Relaxed structures from a DFT study of an adlayer of CH3 on Al-terminated Ni2Al3(10-11)

They can include metastable forms and reference structures, such as a clean host or a free molecule. Learned potentials proposed many of the starting structures, and made any amorphous part.

A slab (Al60CH3Ni30), relaxed in rev-vdW-DF2 with the first 50 atoms held:
94
Lattice="11.7163 0 0 -5.5533 10.3166 0 0 0 25" pbc="T T F"
Al 5.361 1.13 6
Al 1.908 3.193 6
Al -1.546 5.256 6
Al 6.716 7.32 6
Al 3.262 9.383 6
Al 2.685 0.572 6.107
Al 8.154 1.882 6.054
Al -0.769 2.635 6.107
Al 4.7 3.946 6.054
Al 7.493 4.698 6.107
Al 1.246 6.009 6.054
Al 4.039 6.762 6.107
Al -2.208 8.072 6.054
Al 0.585 8.825 6.107
Al 6.055 10.136 6.054
Ni 9.837 0.777 7.418
Ni 6.383 2.841 7.418
Ni 2.929 4.904 7.418
Ni -0.524 6.967 7.418
Ni -3.978 9.031 7.418
Ni 7.162 0.221 7.528
Ni 3.708 2.284 7.528
Ni 0.254 4.348 7.528
Ni -3.2 6.411 7.528
Ni 5.063 8.474 7.528
Al 2.598 0.427 8.839
Al -0.856 2.49 8.839
Al 7.407 4.553 8.839
Al 3.953 6.617 8.839
Al 0.499 8.68 8.839
Al 5.391 1.179 8.892
Al 8.184 1.932 8.946
Al 1.937 3.243 8.892
Al 4.73 3.995 8.946
Al -1.517 5.306 8.892
Al 1.276 6.059 8.946
Al 6.746 7.369 8.892
Al -2.178 8.122 8.946
Al 3.292 9.433 8.892
Al 6.085 10.185 8.946
Ni 7.074 0.074 10.257
Ni 3.62 2.138 10.257
Ni 0.166 4.201 10.257
Ni -3.287 6.264 10.257
Ni 4.975 8.328 10.257
Ni 0.945 1.582 10.366
Ni 9.207 3.645 10.366
Ni 5.753 5.708 10.366
Ni 2.299 7.771 10.366
Ni -1.155 9.835 10.366
Al 8.116 1.799 11.632
Al 4.666 3.861 11.634
Al -2.265 8.002 11.634
Al 5.999 10.062 11.632
Al 2.604 0.457 11.723
Al 1.985 3.286 11.739
Al 7.431 4.573 11.723
Al -1.502 5.369 11.739
Al 1.194 5.922 11.654
Al 3.969 6.637 11.708
Al 0.509 8.704 11.708
Al 5.418 1.214 11.773
Al -0.816 2.557 11.788
Al 6.763 7.41 11.773
Al 3.313 9.467 11.762
Ni 9.875 0.84 13.23
Ni 0.797 1.396 13.237
Ni 9.114 3.427 13.239
Ni 2.98 4.995 13.244
Ni 5.649 5.507 13.213
Ni -0.468 7.055 13.244
Ni 2.187 7.584 13.21
Ni -1.282 9.648 13.213
Ni 6.42 2.921 13.267
Ni -3.924 9.101 13.267
Al 7.959 1.57 14.384
Al 1.806 3.22 14.407
Al 4.488 3.64 14.397
Al -1.475 5.18 14.407
Al -2.376 7.74 14.397
Al 5.873 9.817 14.385
Al 2.696 0.664 14.469
Al 5.324 1.111 14.481
Al 7.569 4.752 14.469
Al 1.103 5.769 14.457
Al 4.089 6.825 14.458
Al 6.716 7.278 14.481
Al 0.619 8.899 14.458
Al 3.248 9.359 14.463
Al -0.857 2.487 14.767
C -0.965 2.293 16.758
H -0.438 1.383 17.093
H 9.703 2.208 17.091
H -0.516 3.149 17.285

A slab (Al60CH3Ni30), relaxed in rev-vdW-DF2 with the first 50 atoms held:
94
Lattice="11.7163 0 0 -5.5533 10.3166 0 0 0 25" pbc="T T F"
Al 5.361 1.13 6
Al 1.908 3.193 6
Al -1.546 5.256 6
Al 6.716 7.32 6
Al 3.262 9.383 6
Al 2.685 0.572 6.107
Al 8.154 1.882 6.054
Al -0.769 2.635 6.107
Al 4.7 3.946 6.054
Al 7.493 4.698 6.107
Al 1.246 6.009 6.054
Al 4.039 6.762 6.107
Al -2.208 8.072 6.054
Al 0.585 8.825 6.107
Al 6.055 10.136 6.054
Ni 9.837 0.777 7.418
Ni 6.383 2.841 7.418
Ni 2.929 4.904 7.418
Ni -0.524 6.967 7.418
Ni -3.978 9.031 7.418
Ni 7.162 0.221 7.528
Ni 3.708 2.284 7.528
Ni 0.254 4.348 7.528
Ni -3.2 6.411 7.528
Ni 5.063 8.474 7.528
Al 2.598 0.427 8.839
Al -0.856 2.49 8.839
Al 7.407 4.553 8.839
Al 3.953 6.617 8.839
Al 0.499 8.68 8.839
Al 5.391 1.179 8.892
Al 8.184 1.932 8.946
Al 1.937 3.243 8.892
Al 4.73 3.995 8.946
Al -1.517 5.306 8.892
Al 1.276 6.059 8.946
Al 6.746 7.369 8.892
Al -2.178 8.122 8.946
Al 3.292 9.433 8.892
Al 6.085 10.185 8.946
Ni 7.074 0.074 10.257
Ni 3.62 2.138 10.257
Ni 0.166 4.201 10.257
Ni -3.287 6.264 10.257
Ni 4.975 8.328 10.257
Ni 0.945 1.582 10.366
Ni 9.207 3.645 10.366
Ni 5.753 5.708 10.366
Ni 2.299 7.771 10.366
Ni -1.155 9.835 10.366
Al 8.099 1.809 11.632
Al 4.662 3.862 11.632
Al 1.212 5.924 11.634
Al 5.997 10.065 11.634
Al 2.608 0.45 11.708
Al -0.85 2.521 11.723
Al -1.468 5.349 11.739
Al 3.977 6.636 11.723
Al 6.761 7.432 11.739
Al -2.26 7.985 11.654
Al 0.515 8.7 11.708
Al 5.412 1.214 11.762
Al 1.965 3.277 11.773
Al 7.446 4.62 11.788
Al 3.309 9.473 11.773
Ni 0.817 1.395 13.213
Ni 6.421 2.903 13.231
Ni 9.06 3.46 13.237
Ni 5.66 5.49 13.239
Ni -0.473 7.058 13.244
Ni 2.195 7.57 13.213
Ni -3.922 9.119 13.244
Ni -1.267 9.647 13.211
Ni 9.891 0.848 13.267
Ni 2.966 4.985 13.267
Al 7.972 1.564 14.385
Al 4.506 3.634 14.385
Al -1.646 5.283 14.407
Al 1.034 5.704 14.397
Al 6.787 7.244 14.407
Al 5.887 9.804 14.397
Al 2.718 0.646 14.458
Al 5.347 1.106 14.463
Al -0.758 2.727 14.469
Al 1.87 3.174 14.481
Al 4.115 6.815 14.469
Al -2.351 7.831 14.456
Al 0.635 8.889 14.458
Al 3.263 9.341 14.481
Al 7.406 4.551 14.767
C 7.298 4.365 16.758
H 7.804 3.444 17.097
H 6.249 4.307 17.094
H 7.768 5.213 17.281

A slab (Al60C5H15Ni30), relaxed in rev-vdW-DF2 with the first 50 atoms held:
110
Lattice="11.7163 0 0 -5.5533 10.3166 0 0 0 25" pbc="T T F"
Al 5.361 1.13 6
Al 1.908 3.193 6
Al -1.546 5.256 6
Al 6.716 7.32 6
Al 3.262 9.383 6
Al 2.685 0.572 6.107
Al 8.154 1.882 6.054
Al -0.769 2.635 6.107
Al 4.7 3.946 6.054
Al 7.493 4.698 6.107
Al 1.246 6.009 6.054
Al 4.039 6.762 6.107
Al -2.208 8.072 6.054
Al 0.585 8.825 6.107
Al 6.055 10.136 6.054
Ni 9.837 0.777 7.418
Ni 6.383 2.841 7.418
Ni 2.929 4.904 7.418
Ni -0.524 6.967 7.418
Ni -3.978 9.031 7.418
Ni 7.162 0.221 7.528
Ni 3.708 2.284 7.528
Ni 0.254 4.348 7.528
Ni -3.2 6.411 7.528
Ni 5.063 8.474 7.528
Al 2.598 0.427 8.839
Al -0.856 2.49 8.839
Al 7.407 4.553 8.839
Al 3.953 6.617 8.839
Al 0.499 8.68 8.839
Al 5.391 1.179 8.892
Al 8.184 1.932 8.946
Al 1.937 3.243 8.892
Al 4.73 3.995 8.946
Al -1.517 5.306 8.892
Al 1.276 6.059 8.946
Al 6.746 7.369 8.892
Al -2.178 8.122 8.946
Al 3.292 9.433 8.892
Al 6.085 10.185 8.946
Ni 7.074 0.074 10.257
Ni 3.62 2.138 10.257
Ni 0.166 4.201 10.257
Ni -3.287 6.264 10.257
Ni 4.975 8.328 10.257
Ni 0.945 1.582 10.366
Ni 9.207 3.645 10.366
Ni 5.753 5.708 10.366
Ni 2.299 7.771 10.366
Ni -1.155 9.835 10.366
Al 8.117 1.819 11.624
Al 4.663 3.882 11.624
Al 1.209 5.946 11.624
Al -2.244 8.009 11.624
Al 6.018 10.072 11.624
Al 5.43 1.245 11.706
Al 1.977 3.31 11.704
Al -1.477 5.372 11.706
Al 6.785 7.436 11.704
Al 3.331 9.5 11.705
Al 2.651 0.515 11.802
Al -0.803 2.579 11.802
Al 7.46 4.641 11.802
Al 4.006 6.706 11.802
Al 0.552 8.768 11.802
Ni 9.889 0.859 13.185
Ni 0.816 1.366 13.248
Ni 6.434 2.92 13.183
Ni 9.079 3.429 13.25
Ni 2.98 4.985 13.184
Ni 5.625 5.493 13.248
Ni -0.474 7.048 13.185
Ni 2.171 7.555 13.25
Ni -3.928 9.111 13.183
Ni -1.282 9.62 13.249
Al 1.896 3.153 14.347
Al 6.702 7.281 14.348
Al 3.248 9.344 14.348
Al 5.345 1.092 14.351
Al 7.96 1.55 14.371
Al 4.508 3.614 14.37
Al -1.564 5.22 14.35
Al 1.051 5.674 14.371
Al -2.401 7.741 14.37
Al 5.861 9.802 14.37
Al 2.608 0.441 14.747
Al -0.842 2.508 14.746
Al 7.417 4.568 14.747
Al 3.965 6.633 14.747
Al 0.512 8.696 14.746
C 2.499 0.272 16.736
C -0.907 2.38 16.741
C 7.307 4.4 16.736
C 3.892 6.489 16.74
C 0.435 8.544 16.739
H 1.503 0.568 17.105
H 10.655 1.338 17.071
H 7.54 3.372 17.064
H 6.293 4.638 17.098
H 3.79 5.437 17.061
H 3.03 7.041 17.149
H 0.519 7.492 17.063
H -0.518 8.935 17.132
H -2.883 9.546 17.057
H 3.242 0.903 17.25
H 0.024 2.741 17.205
H 9.982 2.981 17.154
H 4.799 6.895 17.216
H 1.246 9.108 17.227
H 8.006 5.079 17.251

A slab (Al60C5H15Ni30), relaxed in rev-vdW-DF2 with the first 50 atoms held:
110
Lattice="11.7163 0 0 -5.5533 10.3166 0 0 0 25" pbc="T T F"
Al 5.361 1.13 6
Al 1.908 3.193 6
Al -1.546 5.256 6
Al 6.716 7.32 6
Al 3.262 9.383 6
Al 2.685 0.572 6.107
Al 8.154 1.882 6.054
Al -0.769 2.635 6.107
Al 4.7 3.946 6.054
Al 7.493 4.698 6.107
Al 1.246 6.009 6.054
Al 4.039 6.762 6.107
Al -2.208 8.072 6.054
Al 0.585 8.825 6.107
Al 6.055 10.136 6.054
Ni 9.837 0.777 7.418
Ni 6.383 2.841 7.418
Ni 2.929 4.904 7.418
Ni -0.524 6.967 7.418
Ni -3.978 9.031 7.418
Ni 7.162 0.221 7.528
Ni 3.708 2.284 7.528
Ni 0.254 4.348 7.528
Ni -3.2 6.411 7.528
Ni 5.063 8.474 7.528
Al 2.598 0.427 8.839
Al -0.856 2.49 8.839
Al 7.407 4.553 8.839
Al 3.953 6.617 8.839
Al 0.499 8.68 8.839
Al 5.391 1.179 8.892
Al 8.184 1.932 8.946
Al 1.937 3.243 8.892
Al 4.73 3.995 8.946
Al -1.517 5.306 8.892
Al 1.276 6.059 8.946
Al 6.746 7.369 8.892
Al -2.178 8.122 8.946
Al 3.292 9.433 8.892
Al 6.085 10.185 8.946
Ni 7.074 0.074 10.257
Ni 3.62 2.138 10.257
Ni 0.166 4.201 10.257
Ni -3.287 6.264 10.257
Ni 4.975 8.328 10.257
Ni 0.945 1.582 10.366
Ni 9.207 3.645 10.366
Ni 5.753 5.708 10.366
Ni 2.299 7.771 10.366
Ni -1.155 9.835 10.366
Al 8.117 1.819 11.624
Al 4.663 3.882 11.624
Al 1.209 5.945 11.624
Al -2.245 8.009 11.624
Al 6.018 10.072 11.624
Al 5.43 1.246 11.706
Al 1.977 3.309 11.705
Al -1.477 5.373 11.705
Al 6.785 7.436 11.705
Al 3.331 9.499 11.705
Al 2.651 0.515 11.802
Al -0.802 2.579 11.802
Al 7.46 4.642 11.802
Al 4.006 6.705 11.802
Al 0.552 8.769 11.802
Ni 9.888 0.858 13.184
Ni 0.817 1.366 13.248
Ni 6.434 2.921 13.184
Ni 9.079 3.429 13.249
Ni 2.98 4.984 13.184
Ni 5.625 5.493 13.249
Ni -0.473 7.048 13.184
Ni 2.171 7.556 13.249
Ni -3.927 9.111 13.184
Ni -1.283 9.62 13.249
Al 5.347 1.091 14.35
Al 1.894 3.154 14.348
Al -1.561 5.218 14.349
Al 6.702 7.281 14.35
Al 3.249 9.344 14.348
Al 7.96 1.549 14.371
Al 4.507 3.613 14.37
Al 1.053 5.675 14.37
Al -2.401 7.74 14.371
Al 5.862 9.803 14.37
Al 2.61 0.442 14.747
Al -0.843 2.506 14.747
Al 7.419 4.569 14.747
Al 3.964 6.632 14.747
Al 0.512 8.696 14.747
C 2.513 0.282 16.738
C -0.921 2.36 16.74
C 7.329 4.413 16.738
C 3.873 6.476 16.738
C 0.434 8.551 16.74
H 1.535 0.622 17.116
H 10.766 1.305 17.062
H 9.893 2.851 17.14
H 7.44 3.364 17.062
H 6.36 4.773 17.122
H 3.93 5.421 17.059
H 2.927 6.886 17.127
H 0.423 7.496 17.063
H -0.477 9.026 17.139
H -2.909 9.552 17.061
H 3.286 0.884 17.24
H -0.05 2.831 17.222
H 8.117 5 17.235
H 4.694 7.018 17.234
H 1.295 9.039 17.222

A slab (Al60C5H15Ni30), relaxed in rev-vdW-DF2 with the first 50 atoms held:
110
Lattice="11.7163 0 0 -5.5533 10.3166 0 0 0 25" pbc="T T F"
Al 5.361 1.13 6
Al 1.908 3.193 6
Al -1.546 5.256 6
Al 6.716 7.32 6
Al 3.262 9.383 6
Al 2.685 0.572 6.107
Al 8.154 1.882 6.054
Al -0.769 2.635 6.107
Al 4.7 3.946 6.054
Al 7.493 4.698 6.107
Al 1.246 6.009 6.054
Al 4.039 6.762 6.107
Al -2.208 8.072 6.054
Al 0.585 8.825 6.107
Al 6.055 10.136 6.054
Ni 9.837 0.777 7.418
Ni 6.383 2.841 7.418
Ni 2.929 4.904 7.418
Ni -0.524 6.967 7.418
Ni -3.978 9.031 7.418
Ni 7.162 0.221 7.528
Ni 3.708 2.284 7.528
Ni 0.254 4.348 7.528
Ni -3.2 6.411 7.528
Ni 5.063 8.474 7.528
Al 2.598 0.427 8.839
Al -0.856 2.49 8.839
Al 7.407 4.553 8.839
Al 3.953 6.617 8.839
Al 0.499 8.68 8.839
Al 5.391 1.179 8.892
Al 8.184 1.932 8.946
Al 1.937 3.243 8.892
Al 4.73 3.995 8.946
Al -1.517 5.306 8.892
Al 1.276 6.059 8.946
Al 6.746 7.369 8.892
Al -2.178 8.122 8.946
Al 3.292 9.433 8.892
Al 6.085 10.185 8.946
Ni 7.074 0.074 10.257
Ni 3.62 2.138 10.257
Ni 0.166 4.201 10.257
Ni -3.287 6.264 10.257
Ni 4.975 8.328 10.257
Ni 0.945 1.582 10.366
Ni 9.207 3.645 10.366
Ni 5.753 5.708 10.366
Ni 2.299 7.771 10.366
Ni -1.155 9.835 10.366
Al 8.114 1.818 11.607
Al 4.666 3.88 11.635
Al -2.247 8.011 11.642
Al 6.002 10.077 11.623
Al 5.436 1.214 11.747
Al 2.006 3.308 11.698
Al -1.482 5.402 11.676
Al 1.202 5.914 11.714
Al 6.78 7.446 11.697
Al 0.517 8.705 11.713
Al 3.302 9.483 11.742
Al 2.637 0.517 11.788
Al -0.802 2.585 11.806
Al 7.462 4.636 11.8
Al 4.005 6.683 11.797
Ni 9.877 0.849 13.187
Ni 0.799 1.379 13.234
Ni 6.409 2.928 13.199
Ni 9.081 3.422 13.22
Ni 5.654 5.489 13.234
Ni -0.424 7.048 13.237
Ni 2.215 7.58 13.24
Ni -3.894 9.11 13.191
Ni -1.299 9.663 13.229
Ni 2.934 5.037 13.265
Al 7.924 1.529 14.322
Al 1.647 3.329 14.293
Al -1.376 5.12 14.271
Al 6.791 7.256 14.329
Al 5.268 1.158 14.416
Al 4.429 3.633 14.372
Al -2.333 7.726 14.398
Al 0.627 8.937 14.434
Al 3.303 9.335 14.406
Al 5.886 9.787 14.356
Al 2.573 0.539 14.718
Al 7.472 4.565 14.727
Al 4.078 6.653 14.733
Al -0.906 2.443 14.792
Al 1.171 5.984 14.829
C 2.494 0.366 16.709
C 7.427 4.396 16.716
C 4.28 6.633 16.728
C -1.029 2.266 16.78
C 1.008 6.171 16.818
H 7.838 3.425 17.04
H 5.327 6.832 17.008
H -3.995 10.198 17.038
H 9.771 1.733 17.085
H 6.394 4.463 17.095
H -0.047 6.025 17.104
H -2.223 10.066 17.08
H 2.558 1.343 17.212
H -0.171 1.7 17.177
H 8.014 5.183 17.216
H 4.004 5.652 17.151
H 1.316 7.163 17.186
H 3.657 7.394 17.222
H -1.033 3.248 17.277
H 1.603 5.419 17.359

A slab (Al60C5H15Ni30), relaxed in rev-vdW-DF2 with the first 50 atoms held:
110
Lattice="11.7163 0 0 -5.5533 10.3166 0 0 0 25" pbc="T T F"
Al 5.361 1.13 6
Al 1.908 3.193 6
Al -1.546 5.256 6
Al 6.716 7.32 6
Al 3.262 9.383 6
Al 2.685 0.572 6.107
Al 8.154 1.882 6.054
Al -0.769 2.635 6.107
Al 4.7 3.946 6.054
Al 7.493 4.698 6.107
Al 1.246 6.009 6.054
Al 4.039 6.762 6.107
Al -2.208 8.072 6.054
Al 0.585 8.825 6.107
Al 6.055 10.136 6.054
Ni 9.837 0.777 7.418
Ni 6.383 2.841 7.418
Ni 2.929 4.904 7.418
Ni -0.524 6.967 7.418
Ni -3.978 9.031 7.418
Ni 7.162 0.221 7.528
Ni 3.708 2.284 7.528
Ni 0.254 4.348 7.528
Ni -3.2 6.411 7.528
Ni 5.063 8.474 7.528
Al 2.598 0.427 8.839
Al -0.856 2.49 8.839
Al 7.407 4.553 8.839
Al 3.953 6.617 8.839
Al 0.499 8.68 8.839
Al 5.391 1.179 8.892
Al 8.184 1.932 8.946
Al 1.937 3.243 8.892
Al 4.73 3.995 8.946
Al -1.517 5.306 8.892
Al 1.276 6.059 8.946
Al 6.746 7.369 8.892
Al -2.178 8.122 8.946
Al 3.292 9.433 8.892
Al 6.085 10.185 8.946
Ni 7.074 0.074 10.257
Ni 3.62 2.138 10.257
Ni 0.166 4.201 10.257
Ni -3.287 6.264 10.257
Ni 4.975 8.328 10.257
Ni 0.945 1.582 10.366
Ni 9.207 3.645 10.366
Ni 5.753 5.708 10.366
Ni 2.299 7.771 10.366
Ni -1.155 9.835 10.366
Al 4.656 3.887 11.624
Al 1.217 5.934 11.613
Al -2.228 7.993 11.639
Al 2.617 0.436 11.693
Al 5.394 1.265 11.725
Al 8.095 1.795 11.73
Al -0.864 2.499 11.688
Al -1.467 5.335 11.748
Al 6.824 7.436 11.691
Al 3.333 9.529 11.673
Al 5.985 10.043 11.727
Al 1.956 3.276 11.767
Al 7.435 4.629 11.794
Al 4.003 6.709 11.805
Al 0.567 8.759 11.795
Ni 0.862 1.424 13.171
Ni 9.061 3.497 13.241
Ni 2.98 4.954 13.213
Ni 5.604 5.53 13.218
Ni -0.491 7.068 13.201
Ni 2.189 7.545 13.22
Ni -1.225 9.611 13.219
Ni 9.924 0.889 13.267
Ni 6.504 2.903 13.272
Ni -3.971 9.192 13.263
Al 5.601 0.988 14.338
Al 4.55 3.555 14.341
Al 1.02 5.67 14.328
Al 6.413 7.512 14.273
Al 3.423 9.29 14.264
Al 2.838 0.681 14.398
Al -0.711 2.785 14.389
Al -1.651 5.318 14.408
Al -2.48 7.799 14.385
Al 1.927 3.167 14.468
Al 7.36 4.725 14.718
Al 8.202 1.731 14.806
Al 3.902 6.576 14.794
Al 0.6 8.665 14.75
Al 6.019 10.18 14.836
C 7.251 4.9 16.708
C 0.456 8.493 16.737
C 0.059 0.077 16.813
C 8.356 1.717 16.801
C 3.775 6.391 16.779
H 6.996 5.935 16.988
H 8.618 0.7 17.139
H 6.471 4.242 17.127
H 4.125 5.399 17.109
H 2.735 6.506 17.124
H 0.466 7.439 17.064
H -0.493 8.935 17.088
H -4.478 10.112 17.138
H -0.119 1.112 17.15
H 9.14 2.396 17.176
H 8.2 4.647 17.204
H 7.412 1.997 17.295
H 4.381 7.146 17.304
H 1.273 9.014 17.26
H 5.513 9.748 17.357

A slab (Al60C7H21Ni30), relaxed in rev-vdW-DF2 with the first 50 atoms held:
118
Lattice="11.7163 0 0 -5.5533 10.3166 0 0 0 25" pbc="T T F"
Al 5.361 1.13 6
Al 1.908 3.193 6
Al -1.546 5.256 6
Al 6.716 7.32 6
Al 3.262 9.383 6
Al 2.685 0.572 6.107
Al 8.154 1.882 6.054
Al -0.769 2.635 6.107
Al 4.7 3.946 6.054
Al 7.493 4.698 6.107
Al 1.246 6.009 6.054
Al 4.039 6.762 6.107
Al -2.208 8.072 6.054
Al 0.585 8.825 6.107
Al 6.055 10.136 6.054
Ni 9.837 0.777 7.418
Ni 6.383 2.841 7.418
Ni 2.929 4.904 7.418
Ni -0.524 6.967 7.418
Ni -3.978 9.031 7.418
Ni 7.162 0.221 7.528
Ni 3.708 2.284 7.528
Ni 0.254 4.348 7.528
Ni -3.2 6.411 7.528
Ni 5.063 8.474 7.528
Al 2.598 0.427 8.839
Al -0.856 2.49 8.839
Al 7.407 4.553 8.839
Al 3.953 6.617 8.839
Al 0.499 8.68 8.839
Al 5.391 1.179 8.892
Al 8.184 1.932 8.946
Al 1.937 3.243 8.892
Al 4.73 3.995 8.946
Al -1.517 5.306 8.892
Al 1.276 6.059 8.946
Al 6.746 7.369 8.892
Al -2.178 8.122 8.946
Al 3.292 9.433 8.892
Al 6.085 10.185 8.946
Ni 7.074 0.074 10.257
Ni 3.62 2.138 10.257
Ni 0.166 4.201 10.257
Ni -3.287 6.264 10.257
Ni 4.975 8.328 10.257
Ni 0.945 1.582 10.366
Ni 9.207 3.645 10.366
Ni 5.753 5.708 10.366
Ni 2.299 7.771 10.366
Ni -1.155 9.835 10.366
Al 1.218 5.944 11.626
Al -2.245 8.01 11.604
Al 6.011 10.081 11.623
Al 5.45 1.277 11.659
Al 8.091 1.814 11.727
Al 1.974 3.343 11.667
Al 4.669 3.858 11.727
Al -1.483 5.372 11.701
Al 6.787 7.43 11.701
Al 3.362 9.513 11.668
Al 2.663 0.53 11.792
Al -0.809 2.576 11.799
Al 7.449 4.623 11.806
Al 4.005 6.699 11.799
Al 0.558 8.787 11.792
Ni 9.842 0.912 13.237
Ni 0.838 1.374 13.192
Ni 3.045 4.974 13.237
Ni -0.449 7.052 13.162
Ni 2.167 7.58 13.194
Ni -3.939 9.137 13.161
Ni -1.285 9.618 13.19
Ni 6.45 2.954 13.285
Ni 9.109 3.457 13.262
Ni 5.635 5.534 13.261
Al 5.345 1.118 14.242
Al 2.076 3.077 14.252
Al -1.482 5.225 14.333
Al 6.661 7.361 14.333
Al -2.41 7.734 14.316
Al 3.074 9.479 14.253
Al 1.11 5.663 14.36
Al 5.812 9.848 14.354
Al 2.631 0.421 14.733
Al -0.731 2.548 14.707
Al 7.493 4.697 14.71
Al 3.948 6.758 14.704
Al 0.475 8.711 14.733
Al 8.04 1.786 14.787
Al 4.668 3.804 14.787
C 2.505 0.198 16.715
C -0.471 2.558 16.694
C 7.669 4.984 16.695
C 3.86 6.994 16.692
C 0.317 8.522 16.718
C 8.024 1.595 16.784
C 4.502 3.701 16.784
H 0.586 2.742 16.948
H 1.452 0.21 17.045
H 8.73 5.03 16.994
H 7.213 5.941 16.998
H 3.561 8.023 16.951
H -0.662 8.097 16.996
H -2.616 9.551 17.032
H 8.487 0.639 17.08
H -0.759 1.595 17.146
H 4.947 2.761 17.149
H 3.439 3.693 17.077
H 1.091 7.845 17.114
H 6.984 1.579 17.151
H -1.066 3.345 17.183
H 3.13 6.308 17.153
H 4.834 6.809 17.171
H 0.422 9.486 17.24
H 3.033 0.993 17.265
H 8.552 2.396 17.317
H 7.191 4.185 17.277
H 4.985 4.529 17.32

A slab (Al60C7H21Ni30), relaxed in rev-vdW-DF2 with the first 50 atoms held:
118
Lattice="11.7163 0 0 -5.5533 10.3166 0 0 0 25" pbc="T T F"
Al 5.361 1.13 6
Al 1.908 3.193 6
Al -1.546 5.256 6
Al 6.716 7.32 6
Al 3.262 9.383 6
Al 2.685 0.572 6.107
Al 8.154 1.882 6.054
Al -0.769 2.635 6.107
Al 4.7 3.946 6.054
Al 7.493 4.698 6.107
Al 1.246 6.009 6.054
Al 4.039 6.762 6.107
Al -2.208 8.072 6.054
Al 0.585 8.825 6.107
Al 6.055 10.136 6.054
Ni 9.837 0.777 7.418
Ni 6.383 2.841 7.418
Ni 2.929 4.904 7.418
Ni -0.524 6.967 7.418
Ni -3.978 9.031 7.418
Ni 7.162 0.221 7.528
Ni 3.708 2.284 7.528
Ni 0.254 4.348 7.528
Ni -3.2 6.411 7.528
Ni 5.063 8.474 7.528
Al 2.598 0.427 8.839
Al -0.856 2.49 8.839
Al 7.407 4.553 8.839
Al 3.953 6.617 8.839
Al 0.499 8.68 8.839
Al 5.391 1.179 8.892
Al 8.184 1.932 8.946
Al 1.937 3.243 8.892
Al 4.73 3.995 8.946
Al -1.517 5.306 8.892
Al 1.276 6.059 8.946
Al 6.746 7.369 8.892
Al -2.178 8.122 8.946
Al 3.292 9.433 8.892
Al 6.085 10.185 8.946
Ni 7.074 0.074 10.257
Ni 3.62 2.138 10.257
Ni 0.166 4.201 10.257
Ni -3.287 6.264 10.257
Ni 4.975 8.328 10.257
Ni 0.945 1.582 10.366
Ni 9.207 3.645 10.366
Ni 5.753 5.708 10.366
Ni 2.299 7.771 10.366
Ni -1.155 9.835 10.366
Al 1.219 5.944 11.625
Al -2.245 8.01 11.604
Al 6.011 10.081 11.624
Al 5.45 1.278 11.659
Al 8.092 1.814 11.727
Al 1.974 3.343 11.667
Al 4.67 3.858 11.727
Al -1.483 5.372 11.702
Al 6.787 7.431 11.702
Al 3.363 9.513 11.668
Al 2.664 0.53 11.792
Al -0.808 2.576 11.799
Al 7.449 4.623 11.806
Al 4.006 6.699 11.799
Al 0.559 8.787 11.792
Ni 9.843 0.912 13.237
Ni 0.839 1.374 13.192
Ni 3.045 4.973 13.237
Ni -0.448 7.052 13.162
Ni 2.167 7.58 13.194
Ni -3.939 9.138 13.162
Ni -1.284 9.618 13.19
Ni 6.451 2.954 13.285
Ni 9.11 3.458 13.262
Ni 5.635 5.534 13.262
Al 5.35 1.116 14.242
Al 2.077 3.076 14.252
Al -1.482 5.226 14.333
Al 6.66 7.361 14.333
Al -2.41 7.734 14.316
Al 3.076 9.478 14.252
Al 1.11 5.662 14.359
Al 5.813 9.849 14.356
Al 2.633 0.422 14.733
Al -0.73 2.549 14.707
Al 7.493 4.697 14.71
Al 3.948 6.757 14.705
Al 0.476 8.711 14.733
Al 8.042 1.787 14.787
Al 4.669 3.803 14.787
C 2.52 0.203 16.716
C -0.47 2.563 16.694
C 7.668 4.982 16.695
C 3.852 6.992 16.693
C 0.325 8.514 16.717
C 8.027 1.595 16.784
C 4.506 3.701 16.784
H 0.586 2.749 16.948
H 8.729 5.027 16.995
H 7.212 5.939 16.999
H 3.537 8.017 16.95
H -0.687 8.185 17.005
H -2.655 9.531 17.026
H 1.476 0.278 17.061
H 8.494 0.64 17.079
H -0.756 1.6 17.148
H 3.443 3.681 17.079
H 1.034 7.759 17.094
H 6.988 1.575 17.151
H 4.962 2.767 17.151
H -1.067 3.349 17.182
H 3.13 6.296 17.152
H 4.828 6.821 17.174
H 0.533 9.456 17.25
H 3.102 0.964 17.259
H 8.553 2.397 17.317
H 7.19 4.183 17.276
H 4.98 4.535 17.318
